Simulation summary

Q: What does HSE give for the (100) surface of La2Ir2Ni (space group Immm) (8.5 Å film)?
A: The D(E) averaged from about 0.2 eV below to about 0.2 eV above EF is 0.484 states/eV per atom.

Q: What does r²SCAN give for Sc6Te3SeS2 (space group C2/m, monoclinic)?
A: The a-axis length is 6.787 Å, the unit-cell parameter b is 11.77 Å, the c-axis length is 6.930 Å, the density ρ is 5.051 g/cc, the average nearest-neighbor distance is 2.671 Å and the angle between the a and c axes of the conventional cell is 109.0 °.